{"formula": "the gas-phase reaction NiF2 + SiH4 → NiHF + SiH3F", "xc": "transition-state theory on PBE0-D3(BJ)", "remark": "not checked against measurements; oxidative addition wasn't searched", "base-10 logarithm of the per-molecule reaction rate in s⁻¹ at 200 °C and p(co-reactant) = 100 Pa": 4.1, "base-10 logarithm of the per-molecule reaction rate in s⁻¹ at 300 °C and p(co-reactant) = 100 Pa": 4.1, "base-10 logarithm of the per-molecule reaction rate in s⁻¹ at 400 °C and p(co-reactant) = 100 Pa": 4.1}
{"formula": "gas-phase reaction In(OtBu)3 + H2S → In(OtBu)2(SH) + tBuOH", "xc": "transition-state theory on PBE0-D3(BJ)", "remark": "not checked against measurements; the reactants first form a complex; the barrier from the reactants' complex may be much higher", "base-10 logarithm of the per-molecule reaction rate in s⁻¹ at 300 °C and p(co-reactant) = 100 Pa": 6.7, "base-10 logarithm of the per-molecule reaction rate in s⁻¹ at 400 °C and p(co-reactant) = 100 Pa": 6.0}
{"formula": "gas-phase reaction Co(MeCp)(CO)2 + H2 → CoH(CO)2 + MeCpH", "xc": "transition-state theory on CCSD(T)//PBE0-D3(BJ)", "remark": "not checked against measurements; the saddle lies below the separated products; a ground state's spin is unsure; a large T1 diagnostic; the products need a change of spin; oxidative addition wasn't searched", "base-10 logarithm of the per-molecule reaction rate in s⁻¹ at 200 °C and p(co-reactant) = 100 Pa": -19.9, "base-10 logarithm of the per-molecule reaction rate in s⁻¹ at 300 °C and p(co-reactant) = 100 Pa": -14.4, "base-10 logarithm of the per-molecule reaction rate in s⁻¹ at 400 °C and p(co-reactant) = 100 Pa": -11.1}
{"formula": "gas-phase reaction SnCl4 + H2O → SnCl3(OH) + HCl", "xc": "transition-state theory on r²SCAN-D4//PBE0-D3(BJ)", "remark": "not checked against measurements; the saddle lies below the separated products; the barrier from the reactants' complex may be much higher", "base-10 logarithm of the per-molecule reaction rate in s⁻¹ at 200 °C and p(co-reactant) = 100 Pa": -1.8, "base-10 logarithm of the per-molecule reaction rate in s⁻¹ at 300 °C and p(co-reactant) = 100 Pa": -0.9, "base-10 logarithm of the per-molecule reaction rate in s⁻¹ at 400 °C and p(co-reactant) = 100 Pa": -0.2}
{"formula": "gas-phase reaction InEt2(hmds) + HF → InEtF(hmds) + C2H6", "case": "hmds: bis(trimethylsilyl)amido", "xc": "transition-state theory on CCSD(T)//PBE0-D3(BJ)", "remark": "not checked against measurements; the barrier from the reactants' complex may be much higher", "base-10 logarithm of the per-molecule reaction rate in s⁻¹ at 200 °C and p(co-reactant) = 100 Pa": -0.6, "base-10 logarithm of the per-molecule reaction rate in s⁻¹ at 300 °C and p(co-reactant) = 100 Pa": -0.1, "base-10 logarithm of the per-molecule reaction rate in s⁻¹ at 400 °C and p(co-reactant) = 100 Pa": 0.3}
{"formula": "gas-phase reaction Ti(OtBu)4 + H2 → TiH(OtBu)3 + tBuOH", "xc": "transition-state theory on PBE0-D3(BJ)", "remark": "not checked against measurements; the saddle lies below the separated products", "base-10 logarithm of the per-molecule reaction rate in s⁻¹ at 200 °C and p(co-reactant) = 100 Pa": -12.3, "base-10 logarithm of the per-molecule reaction rate in s⁻¹ at 300 °C and p(co-reactant) = 100 Pa": -9.6, "base-10 logarithm of the per-molecule reaction rate in s⁻¹ at 400 °C and p(co-reactant) = 100 Pa": -7.6}
{"formula": "gas-phase reaction SiH2(NEt2)2 + HF → SiH2F(NEt2) + HNEt2", "xc": "transition-state theory on ωB97M-V//PBE0-D3(BJ)", "remark": "not checked against measurements; the barrier from the reactants' complex may be much higher", "base-10 logarithm of the per-molecule reaction rate in s⁻¹ at 200 °C and p(co-reactant) = 100 Pa": 1.2, "base-10 logarithm of the per-molecule reaction rate in s⁻¹ at 300 °C and p(co-reactant) = 100 Pa": 1.3, "base-10 logarithm of the per-molecule reaction rate in s⁻¹ at 400 °C and p(co-reactant) = 100 Pa": 1.4}
{"formula": "gas-phase reaction RuCp(allyl)(CO) + H2 → Ru(allyl)H(CO) + CpH", "xc": "transition-state theory on PBE0-D3(BJ)", "remark": "not checked against measurements; the saddle lies below the separated products; oxidative addition wasn't searched", "base-10 logarithm of the per-molecule reaction rate in s⁻¹ at 200 °C and p(co-reactant) = 100 Pa": -16.2, "base-10 logarithm of the per-molecule reaction rate in s⁻¹ at 300 °C and p(co-reactant) = 100 Pa": -12.6, "base-10 logarithm of the per-molecule reaction rate in s⁻¹ at 400 °C and p(co-reactant) = 100 Pa": -10.0}
{"formula": "gas-phase reaction Ir(C5Me5)(C2H4)2 + NH3 → Ir(NH2)(C2H4)2 + C5Me5H", "xc": "transition-state theory on r²SCAN-D4//ωB97M-V", "remark": "not checked against measurements; the saddle lies below the separated products; the barrier from the reactants' complex may be much higher", "base-10 logarithm of the per-molecule reaction rate in s⁻¹ at 200 °C and p(co-reactant) = 100 Pa": -17.3, "base-10 logarithm of the per-molecule reaction rate in s⁻¹ at 300 °C and p(co-reactant) = 100 Pa": -14.0, "base-10 logarithm of the per-molecule reaction rate in s⁻¹ at 400 °C and p(co-reactant) = 100 Pa": -11.7}
{"formula": "gas-phase reaction HfCp2Me2 + H2O → HfCpMe2(OH) + CpH", "xc": "transition-state theory on ωB97M-V//PBE0-D3(BJ)", "remark": "not checked against measurements; the barrier from the reactants' complex may be much higher", "base-10 logarithm of the per-molecule reaction rate in s⁻¹ at 200 °C and p(co-reactant) = 100 Pa": -7.6, "base-10 logarithm of the per-molecule reaction rate in s⁻¹ at 300 °C and p(co-reactant) = 100 Pa": -5.7, "base-10 logarithm of the per-molecule reaction rate in s⁻¹ at 400 °C and p(co-reactant) = 100 Pa": -4.4}
{"formula": "gas-phase reaction CoBr2 + H2 → CoHBr + HBr", "xc": "transition-state theory on CCSD(T)//PBE0-D3(BJ)", "remark": "not checked against measurements; the saddle lies below the separated products; the program warned about an electronic state; oxidative addition wasn't searched", "base-10 logarithm of the per-molecule reaction rate in s⁻¹ at 200 °C and p(co-reactant) = 100 Pa": -9.6, "base-10 logarithm of the per-molecule reaction rate in s⁻¹ at 300 °C and p(co-reactant) = 100 Pa": -6.9, "base-10 logarithm of the per-molecule reaction rate in s⁻¹ at 400 °C and p(co-reactant) = 100 Pa": -5.0}
{"formula": "gas-phase reaction MoCl4(PMe3)2 + NH3 → MoCl3(NH2)(PMe3)2 + HCl", "xc": "transition-state theory on PBE0-D3(BJ)", "remark": "not checked against measurements; the saddle lies below the separated products; a lower saddle may have been missed; the barrier from the reactants' complex may be much higher", "base-10 logarithm of the per-molecule reaction rate in s⁻¹ at 200 °C and p(co-reactant) = 100 Pa": -4.0, "base-10 logarithm of the per-molecule reaction rate in s⁻¹ at 300 °C and p(co-reactant) = 100 Pa": -3.1, "base-10 logarithm of the per-molecule reaction rate in s⁻¹ at 400 °C and p(co-reactant) = 100 Pa": -2.4}
{"formula": "the gas-phase reaction Pt(MeCp)Me3 + NH3 → PtMe3(NH2) + MeCpH", "xc": "transition-state theory on ωB97M(2)//PBE0-D3(BJ)", "remark": "not checked against measurements; the saddle lies below the separated products; the barrier from the reactants' complex may be much higher", "base-10 logarithm of the per-molecule reaction rate in s⁻¹ at 200 °C and p(co-reactant) = 100 Pa": -12.4, "base-10 logarithm of the per-molecule reaction rate in s⁻¹ at 300 °C and p(co-reactant) = 100 Pa": -9.9, "base-10 logarithm of the per-molecule reaction rate in s⁻¹ at 400 °C and p(co-reactant) = 100 Pa": -8.2}
{"formula": "gas-phase reaction AlBr3 + H2O → AlBr2(OH) + HBr", "xc": "transition-state theory on ωB97M-V//PBE0-D3(BJ)", "remark": "not checked against measurements; the saddle lies below the separated products; the reactants first form a complex; the barrier from the reactants' complex may be much higher", "base-10 logarithm of the per-molecule reaction rate in s⁻¹ at 200 °C and p(co-reactant) = 100 Pa": 4.8, "base-10 logarithm of the per-molecule reaction rate in s⁻¹ at 300 °C and p(co-reactant) = 100 Pa": 4.6, "base-10 logarithm of the per-molecule reaction rate in s⁻¹ at 400 °C and p(co-reactant) = 100 Pa": 4.5}
{"formula": "gas-phase reaction SiMe(OMe)3 + NH3 → Si(NH2)(OMe)3 + CH4", "xc": "transition-state theory on r²SCAN-D4//PBE0-D3(BJ)", "remark": "not checked against measurements; the barrier from the reactants' complex may be much higher", "base-10 logarithm of the per-molecule reaction rate in s⁻¹ at 200 °C and p(co-reactant) = 100 Pa": -20.1, "base-10 logarithm of the per-molecule reaction rate in s⁻¹ at 300 °C and p(co-reactant) = 100 Pa": -16.2, "base-10 logarithm of the per-molecule reaction rate in s⁻¹ at 400 °C and p(co-reactant) = 100 Pa": -13.5}
{"formula": "the gas-phase reaction Ru(dmap)3 + H2O → Ru(OH)(dmap)2 + Hdmap", "case": "dmap: 1-dimethylamino-2-propoxo", "xc": "transition-state theory on ωB97M-V//PBE0-D3(BJ)", "remark": "not checked against measurements; the saddle lies below the separated products; the reactants first form a complex; the barrier from the reactants' complex may be much higher", "base-10 logarithm of the per-molecule reaction rate in s⁻¹ at 200 °C and p(co-reactant) = 100 Pa": 3.9, "base-10 logarithm of the per-molecule reaction rate in s⁻¹ at 300 °C and p(co-reactant) = 100 Pa": 3.6, "base-10 logarithm of the per-molecule reaction rate in s⁻¹ at 400 °C and p(co-reactant) = 100 Pa": 3.4}
{"formula": "gas-phase reaction PBr3 + NH3 → PBr2(NH2) + HBr", "xc": "transition-state theory on ωB97M(2)//PBE0-D3(BJ)", "remark": "not checked against measurements; the barrier from the reactants' complex may be much higher", "base-10 logarithm of the per-molecule reaction rate in s⁻¹ at 200 °C and p(co-reactant) = 100 Pa": -0.6, "base-10 logarithm of the per-molecule reaction rate in s⁻¹ at 300 °C and p(co-reactant) = 100 Pa": 0.0, "base-10 logarithm of the per-molecule reaction rate in s⁻¹ at 400 °C and p(co-reactant) = 100 Pa": 0.4}
{"formula": "gas-phase reaction Te(NEt2)2 + H2O → Te(NEt2)(OH) + HNEt2", "xc": "transition-state theory on r²SCAN-D4//PBE0-D3(BJ)", "remark": "not checked against measurements; the barrier from the reactants' complex may be much higher", "base-10 logarithm of the per-molecule reaction rate in s⁻¹ at 200 °C and p(co-reactant) = 100 Pa": 0.2, "base-10 logarithm of the per-molecule reaction rate in s⁻¹ at 300 °C and p(co-reactant) = 100 Pa": 0.5, "base-10 logarithm of the per-molecule reaction rate in s⁻¹ at 400 °C and p(co-reactant) = 100 Pa": 0.8}
{"formula": "gas-phase reaction SiH2Me2 + H2O → SiH2Me(OH) + CH4", "xc": "transition-state theory on ωB97M(2)//PBE0-D3(BJ)", "remark": "not checked against measurements; the barrier from the reactants' complex may be much higher", "base-10 logarithm of the per-molecule reaction rate in s⁻¹ at 200 °C and p(co-reactant) = 100 Pa": -18.8, "base-10 logarithm of the per-molecule reaction rate in s⁻¹ at 300 °C and p(co-reactant) = 100 Pa": -15.0, "base-10 logarithm of the per-molecule reaction rate in s⁻¹ at 400 °C and p(co-reactant) = 100 Pa": -12.4}
{"formula": "gas-phase reaction SiHMe(OEt)2 + H2O → SiMe(OH)(OEt)2 + H2", "xc": "transition-state theory on PBE0-D3(BJ)", "remark": "not checked against measurements; the barrier from the reactants' complex may be much higher", "base-10 logarithm of the per-molecule reaction rate in s⁻¹ at 200 °C and p(co-reactant) = 100 Pa": -11.9, "base-10 logarithm of the per-molecule reaction rate in s⁻¹ at 300 °C and p(co-reactant) = 100 Pa": -9.5, "base-10 logarithm of the per-molecule reaction rate in s⁻¹ at 400 °C and p(co-reactant) = 100 Pa": -7.8}
{"formula": "the gas-phase reaction Cu(acac)2 + HF → CuF(acac) + Hacac", "case": "acac: acetylacetonato", "xc": "transition-state theory on ωB97M(2)//PBE0-D3(BJ)", "remark": "not checked against measurements; the saddle lies below the separated products; the barrier from the reactants' complex may be much higher", "base-10 logarithm of the per-molecule reaction rate in s⁻¹ at 200 °C and p(co-reactant) = 100 Pa": 0.7, "base-10 logarithm of the per-molecule reaction rate in s⁻¹ at 300 °C and p(co-reactant) = 100 Pa": 1.1, "base-10 logarithm of the per-molecule reaction rate in s⁻¹ at 400 °C and p(co-reactant) = 100 Pa": 1.4}
{"formula": "gas-phase reaction GaMe2(OiPr) + NH3 → GaMe2(NH2) + iPrOH", "xc": "transition-state theory on PBE0-D3(BJ)", "remark": "not checked against measurements; the saddle lies below the separated products; the reactants first form a complex; the barrier from the reactants' complex may be much higher", "base-10 logarithm of the per-molecule reaction rate in s⁻¹ at 200 °C and p(co-reactant) = 100 Pa": 4.3, "base-10 logarithm of the per-molecule reaction rate in s⁻¹ at 300 °C and p(co-reactant) = 100 Pa": 3.9, "base-10 logarithm of the per-molecule reaction rate in s⁻¹ at 400 °C and p(co-reactant) = 100 Pa": 3.6}
{"formula": "the gas-phase reaction WO2Cl2 + H2 → WO2HCl + HCl", "xc": "transition-state theory on ωB97M(2)//PBE0-D3(BJ)", "remark": "not checked against measurements", "base-10 logarithm of the per-molecule reaction rate in s⁻¹ at 200 °C and p(co-reactant) = 100 Pa": -12.3, "base-10 logarithm of the per-molecule reaction rate in s⁻¹ at 300 °C and p(co-reactant) = 100 Pa": -9.4, "base-10 logarithm of the per-molecule reaction rate in s⁻¹ at 400 °C and p(co-reactant) = 100 Pa": -7.4}
{"formula": "gas-phase reaction Rh(tfac)3 + H2 → RhH(tfac)2 + Htfac", "case": "tfac: trifluoroacetylacetonato", "xc": "transition-state theory on PBE0-D3(BJ)", "remark": "not checked against measurements; oxidative addition wasn't searched", "base-10 logarithm of the per-molecule reaction rate in s⁻¹ at 200 °C and p(co-reactant) = 100 Pa": -12.3, "base-10 logarithm of the per-molecule reaction rate in s⁻¹ at 300 °C and p(co-reactant) = 100 Pa": -9.3, "base-10 logarithm of the per-molecule reaction rate in s⁻¹ at 400 °C and p(co-reactant) = 100 Pa": -7.2}
{"formula": "gas-phase reaction MoMe6 + NH3 → MoMe5(NH2) + CH4", "xc": "transition-state theory on PBE0-D3(BJ)", "remark": "not checked against measurements; the barrier from the reactants' complex may be much higher", "base-10 logarithm of the per-molecule reaction rate in s⁻¹ at 200 °C and p(co-reactant) = 100 Pa": -6.9, "base-10 logarithm of the per-molecule reaction rate in s⁻¹ at 300 °C and p(co-reactant) = 100 Pa": -5.3, "base-10 logarithm of the per-molecule reaction rate in s⁻¹ at 400 °C and p(co-reactant) = 100 Pa": -4.2}
{"formula": "gas-phase reaction WO2F2 + SiH4 → WO2HF + SiH3F", "xc": "transition-state theory on ωB97M(2)//PBE0-D3(BJ)", "remark": "not checked against measurements", "base-10 logarithm of the per-molecule reaction rate in s⁻¹ at 200 °C and p(co-reactant) = 100 Pa": -3.9, "base-10 logarithm of the per-molecule reaction rate in s⁻¹ at 300 °C and p(co-reactant) = 100 Pa": -2.8, "base-10 logarithm of the per-molecule reaction rate in s⁻¹ at 400 °C and p(co-reactant) = 100 Pa": -1.9}
{"formula": "gas-phase reaction WCl4 + NH3 → WCl3(NH2) + HCl", "xc": "transition-state theory on ωB97M(2)//PBE0-D3(BJ)", "remark": "not checked against measurements; the barrier from the reactants' complex may be much higher", "base-10 logarithm of the per-molecule reaction rate in s⁻¹ at 200 °C and p(co-reactant) = 100 Pa": -1.8, "base-10 logarithm of the per-molecule reaction rate in s⁻¹ at 300 °C and p(co-reactant) = 100 Pa": -0.8, "base-10 logarithm of the per-molecule reaction rate in s⁻¹ at 400 °C and p(co-reactant) = 100 Pa": -0.1}
{"formula": "the gas-phase reaction Si(NMe2)4 + H2O → Si(NMe2)3(OH) + HNMe2", "xc": "transition-state theory on r²SCAN-D4//PBE0-D3(BJ)", "remark": "not checked against measurements; the barrier from the reactants' complex may be much higher", "base-10 logarithm of the per-molecule reaction rate in s⁻¹ at 200 °C and p(co-reactant) = 100 Pa": -8.2, "base-10 logarithm of the per-molecule reaction rate in s⁻¹ at 300 °C and p(co-reactant) = 100 Pa": -6.4, "base-10 logarithm of the per-molecule reaction rate in s⁻¹ at 400 °C and p(co-reactant) = 100 Pa": -5.1}
{"formula": "gas-phase reaction MgEt2 + H2O → MgEt(OH) + C2H6", "xc": "transition-state theory on CCSD(T)//PBE0-D3(BJ)", "remark": "not checked against measurements; the reactants first form a complex; the barrier from the reactants' complex may be much higher", "base-10 logarithm of the per-molecule reaction rate in s⁻¹ at 200 °C and p(co-reactant) = 100 Pa": 6.5, "base-10 logarithm of the per-molecule reaction rate in s⁻¹ at 300 °C and p(co-reactant) = 100 Pa": 5.8, "base-10 logarithm of the per-molecule reaction rate in s⁻¹ at 400 °C and p(co-reactant) = 100 Pa": 5.4}
{"formula": "gas-phase reaction Ru(EtCp)Et(CO)2 + NH3 → Ru(EtCp)(NH2)(CO)2 + C2H6", "xc": "transition-state theory on ωB97M(2)//PBE0-D3(BJ)", "remark": "not checked against measurements; the barrier from the reactants' complex may be much higher", "base-10 logarithm of the per-molecule reaction rate in s⁻¹ at 200 °C and p(co-reactant) = 100 Pa": -25.1, "base-10 logarithm of the per-molecule reaction rate in s⁻¹ at 300 °C and p(co-reactant) = 100 Pa": -20.2, "base-10 logarithm of the per-molecule reaction rate in s⁻¹ at 400 °C and p(co-reactant) = 100 Pa": -16.8}
{"formula": "gas-phase reaction SiH3(NMe2) + HF → SiH3F + HNMe2", "xc": "transition-state theory on PBE0-D3(BJ)", "remark": "not checked against measurements; the barrier from the reactants' complex may be much higher", "base-10 logarithm of the per-molecule reaction rate in s⁻¹ at 200 °C and p(co-reactant) = 100 Pa": 1.8, "base-10 logarithm of the per-molecule reaction rate in s⁻¹ at 300 °C and p(co-reactant) = 100 Pa": 1.9, "base-10 logarithm of the per-molecule reaction rate in s⁻¹ at 400 °C and p(co-reactant) = 100 Pa": 1.9}
{"formula": "gas-phase reaction Co(acac)(cod) + H2 → CoH(cod) + Hacac", "case": "acac: acetylacetonato, cod: 1,5-cyclooctadiene", "xc": "transition-state theory on PBE0-D3(BJ)", "remark": "not checked against measurements; the saddle lies below the separated products; a ground state's spin is unsure; oxidative addition wasn't searched", "base-10 logarithm of the per-molecule reaction rate in s⁻¹ at 200 °C and p(co-reactant) = 100 Pa": -7.9, "base-10 logarithm of the per-molecule reaction rate in s⁻¹ at 300 °C and p(co-reactant) = 100 Pa": -5.1, "base-10 logarithm of the per-molecule reaction rate in s⁻¹ at 400 °C and p(co-reactant) = 100 Pa": -3.8}